Calculated properties

crystal & symmetry & system & method & remark & result \\
\hline
monoclinic Mg₂IrZn₂ & C2/c & Au-for-Zn substitution, 1 in 12 & PBEsol & - & density of states within about 0.4 eV of the Fermi level 0.338 states/eV per atom \\
monoclinic Ti₂ZrMoTe₈ & P2/m & - & rVV10 & not the ground state & density of states within about 0.4 eV of the Fermi level 0.571 states/eV per atom; spin polarisation near the Fermi level 4.13 %; largest spin moment on one atom 1.222 μB \\
orthorhombic Zr₁₂NiSi₁₁ & Imm2 & - & HISS & - & density of states within about 0.4 eV of the Fermi level 0.337 states/eV per atom \\
orthorhombic Pt₁₃Ag₃ & Amm2 & In-for-Ag substitution (next to 1 Ag and 11 Pt), 1 in 6 & HSE06 & - & density of states within about 0.4 eV of the Fermi level 0.807 states/eV per atom \\
L10 VIr & - & - & HSE06 & - & density of states within about 0.4 eV of the Fermi level 0.779 states/eV per atom \\
PdSe2 & Pa-3 & Bi substituting for Pd, 1 in 8 & SCAN+rVV10 & - & density of states within about 0.4 eV of the Fermi level 0.513 states/eV per atom \\
La4RuGa2 & P1 & neutral Ru-on-La antisite (site 4 of 8), 28-atom cell & PBEsol & doubtful: a reported test of magnetic order or of stability may not show what is said of it & density of states within about 0.4 eV of the Fermi level 0.900 states/eV per atom \\
triclinic Ca₃Ag₄Al₇ & P-1 & neutral Ag vacancy defect (9-fold site), 28-atom cell & PBEsol & - & density of states within about 0.4 eV of the Fermi level 0.389 states/eV per atom \\